Computed values

compound	space group	system	functional	remark	result	experiment
SrMgGe	Pnma	(100) surface, 3.9 Å film	optPBE-vdW	-	calculated band-gap energy 0.0 eV	-
GeS2	Fdd2	-	PBE0	-	calculated max. energy gap near E_F 4.263 eV; calculated E_gap (HOMO-LUMO) 4.263 eV	GeS2 (amorphous): optical gap 3.2 eV (298 K, approximate)
2H-NbSe2	P63/mmc	Sb_Nb, 1 out of 8	DFT (LDA)	-	density of electronic states g(E) within roughly 0.4 eV on either side of the Fermi level 0.687 states/eV per atom	-
Co2Pt2Ni3	C2/m	-	EAM (force field)	-	isotropic shear modulus μ (Hill approximation) 59.89 GPa; Young's modulus (Voigt–Reuss–Hill average) 163.6 GPa; ν_VRH 0.366; longitudinal acoustic velocity (polycrystalline average) 4.526 km s⁻¹; transverse sound velocity v_t of the polycrystalline aggregate 2.083 km s⁻¹; elastic-constant Debye temperature T_D 307.3 K	-
Heusler MnCo2Si	-	W_Mn, 1 out of 8	PBEsol+DMFT	-	largest local d moment surviving at long times in the paramagnet 3.329 μB; max. instantaneous d moment 3.523 μB	-
Ca2N2S	C2/c	(010) face, d_slab = 5.8 Å	DFT-PBEsol	-	surface energy σ 0.7 J/m^2	-
Sr8BiSb2AsBr4	Pm	-	hybrid DFT (HSE06)	-	E_form -1.6 eV per atom	-
Rb2NaAsF6	Fm-3m	Cd_Na, 1 out of 4	DFT-PBEsol	doubtful	net μ_spin per cell 0.407 μB; largest local magnetic moment (spin contribution) 0.076 μB	-
Ba2RuSnO6	Fm-3m	neutral v_Ba, 30-atom supercell	DFT-PBEsol	doubtful	density of electronic states g(E) within roughly 0.4 eV on either side of the Fermi level 0.313 states/eV per atom; net μ_spin per cell 8.297 μB; largest local magnetic moment (spin contribution) 1.469 μB	-
Sr2Ca2Bi2S	I4/mmm	(100) face, d_slab = 7.8 Å	hybrid DFT (HSE06)	doubtful	work function 3.2 eV	-
Al2GeS	I-42d	-	DFT (LDA)	-	hole effective mass (harmonic mean over directions) 0.539 m_e	-
SrAu2Cu	R-3m	Ni_Cu, 1 out of 8	DFT-PBEsol	-	density of electronic states g(E) within roughly 0.4 eV on either side of the Fermi level 0.368 states/eV per atom	-
ZnGa2SeTe3	P1	-	HSEsol	-	volume per atom 28 Å³ per atom	-
ordered Be2Hf0.25Zr0.75	Fmmm	-	PET-OMAD-S (machine-learned potential)	-	transverse sound velocity v_t of the polycrystalline aggregate 3.673 km s⁻¹; elastic-constant Debye temperature T_D 511.3 K	-
AgCu3	P4/mmm	-	DFT-PBEsol	doubtful	mean Fermi velocity ⟨v_F⟩ 9.039 10⁵ m/s	-
Hf3Pd5	P4/mmm	(110) surface, 12.0 Å film	DFT (r2SCAN)	-	calculated band-gap energy 0.0 eV	-
Ca3ZnAl3Sn2	P31m	neutral Zn interstitial, 27-atom cell	DFT-PBEsol	-	density of electronic states g(E) within roughly 0.4 eV on either side of the Fermi level 0.351 states/eV per atom	-
La2Cu3Si	P63/mmc	(10-10) surface, 14.3 Å film	DFT (r2SCAN)	-	density of electronic states g(E) within roughly 0.2 eV on either side of the Fermi level 0.542 states/eV per atom	-
In8N4P2SbAs	Cm	-	DFT (r2SCAN)	-	density of electronic states g(E) within roughly 0.4 eV on either side of the Fermi level 0.113 states/eV per atom; maximum zone-centre phonon frequency ω_max of the modelled cell 520.5 cm⁻¹; mixing energy relative to In4N2PAs and In4N2PSb in the R3m structure 3.745 meV/atom	-
Ba3Pt7Pd2	C2/m	neutral v_Pt (7-fold site), 36-atom cell, chemical potentials of the pure elements	DFT (r2SCAN)	-	E_f 1.7 eV	-
ScMn4Al8	I4/mmm	neutral v_Al (14-fold site), 26-atom cell, chemical potentials of the pure elements	hybrid DFT (HSE06)	doubtful: it includes the strain energy of another functional's geometry	E_f -4.7 eV	-
Ag2CuSnTe4	I-42m	neutral Sn_Cu, 32-atom cell, chemical potentials of the pure elements	hybrid DFT (HSE06)	doubtful: it includes the strain energy of another functional's geometry	E_f -0.3 eV	-
WMo3ReS10	Cm	2D slab, 1-layer-thick film	r²SCAN+D3(BJ)	-	cleavage energy 0.4 J/m^2	-
TiTaIn2	P4/mmm	-	DFT (LDA)	doubtful: it includes the strain energy of another functional's geometry	E_form 0.0 eV per atom	-